Computed values

WTaC2 (space group P3m1, #156), under uniaxial strain of -2.4% in the [1-100] direction
functional: GGA-PBE
mean transverse strain ε_trans: 0.933 %

Sn3SiO8 (space group R-3), +1% uniaxial strain along [11-20]
functional: r²SCAN
mean transverse strain ε_trans: -0.268 %

NiPtFe3 (space group P4mm, #99), under uniaxial strain of +1.6% in the [001] direction
functional: GGA-PBEsol
mean transverse strain ε_trans: -0.573 %

PbHfBa2O6 (space group P4/mmm, #123), under uniaxial strain of +2.4% in the [001] direction
functional: r²SCAN
mean transverse strain ε_trans: -0.497 %

CuAu-I-type Ga2AsSb, under uniaxial strain of +1% in the [001] direction
functional: GGA-PBE
mean transverse strain ε_trans: -0.292 %

O3-ScNaO2, under uniaxial strain of -2.4% in the [0001] direction
functional: GGA-PBE
mean transverse strain ε_trans: 0.297 %

Mo2SeTe3 (space group P3m1, #156), under uniaxial strain of -1.6% in the [0001] direction
functional: rev-vdW-DF2
mean transverse strain ε_trans: 0.133 %

Al3AsSb2 (space group P3m1, #156), under uniaxial strain of +1.5% in the [11-20] direction
functional: GGA-PBE
mean transverse strain ε_trans: -0.357 %

epsilon-lutetium sesquisulfide, under uniaxial strain of +2% in the [11-20] direction
functional: GGA-PBEsol
mean transverse strain ε_trans: -0.723 %

Y166 (space group P6/mmm, #191), under uniaxial strain of +1.2% in the [0001] direction
functional: GGA-PBE
mean transverse strain ε_trans: -0.174 %

AlGa3N4 (space group P3m1, #156), under uniaxial strain of -1.6% in the [0001] direction
functional: GGA-PBEsol
mean transverse strain ε_trans: 0.332 %

Sn2CuAu (space group P3m1, #156), under uniaxial strain of +1% in the [0001] direction
functional: r²SCAN
mean transverse strain ε_trans: -0.260 %

MgLa6Al (space group P4/mmm), +2% uniaxial strain along [001]
functional: GGA-PBEsol
mean transverse strain ε_trans: -0.610 %

WNbTe4 (space group P-6m2, #187), under uniaxial strain of +1% in the [1-100] direction
functional: rev-vdW-DF2
mean transverse strain ε_trans: -0.259 %

CoNiO2 (space group R-3m), -0.75% uniaxial strain along [0001]
functional: GGA-PBEsol
mean transverse strain ε_trans: 0.342 %

tetragonal hafnium(IV) oxide, under uniaxial strain of -2% in the [001] direction
functional: GGA-PBEsol
mean transverse strain ε_trans: 0.231 %